First-principles data

Within DFT (PBEsol), orthorhombic B1 C2 P1 [Pmm2] is found to have a lowest optical phonon frequency at Γ (imaginary shown as negative) of 444.1 cm⁻¹.
Within MACE-MPA-0 (machine-learned potential), cubic Fe7 W1 [Im-3m] is found to have a lowest optical phonon frequency at Γ (imaginary shown as negative) of 129.4 cm⁻¹.
Within PET-OMat-S (machine-learned potential), monoclinic Hg1 S1 Te5 Zn5 [Cm] is found to have a lowest optical phonon frequency at Γ (imaginary shown as negative) of 20.53 cm⁻¹.
monoclinic Cd3 S5 Se1 Zn3 [Cm] was studied in Stillinger-Weber (force field), where its lowest optical phonon frequency at Γ (imaginary shown as negative) equals 75.38 cm⁻¹.
A sheet of Sb2SeTe2 (+4.8% biaxial strain in its plane) was studied in DFT (PBE), where its lowest optical phonon frequency at Γ (imaginary shown as negative) equals 39.02 cm⁻¹.
Within r2SCAN meta-GGA, trigonal Al1 As1 Ga1 Sb1 [P3m1] ((0001) in-plane biaxial strain of +1.6%) is found to have a lowest optical phonon frequency at Γ (imaginary shown as negative) of 56.62 cm⁻¹.
A sheet of BN was studied in PBEsol+D3, where its lowest optical phonon frequency at Γ (imaginary shown as negative) equals 799.4 cm⁻¹.
Within DFT (PBEsol), SnSiGe2 [P-4m2] (+3.6% uniaxial strain along [001]) is found to have a lowest optical phonon frequency at Γ (imaginary shown as negative) of 44.39 cm⁻¹.
Within MACE-MPA-0 (machine-learned potential), trigonal Co1 Fe1 Pd1 [P-3m1] is found to have a lowest optical phonon frequency at Γ (imaginary shown as negative) of 51.03 cm⁻¹.
Within SevenNet-l3i5 (machine-learned potential), monoclinic Ga1 Li2 Sb1 Zn2 [Pm] is found to have a lowest optical phonon frequency at Γ (imaginary shown as negative) of 23.46 cm⁻¹.
orthorhombic Hf2 Nb1 O8 Zr1 [Pmm2] was studied in SevenNet-l3i5 (machine-learned potential), where its lowest optical phonon frequency at Γ (imaginary shown as negative) equals -27.08 cm⁻¹.
Within PET-MAD-S 1.6 (machine-learned potential), tetragonal KScF4 (potassium tetrafluoroscandate) [I-4m2] is found to have a lowest optical phonon frequency at Γ (imaginary shown as negative) of -158.5 cm⁻¹.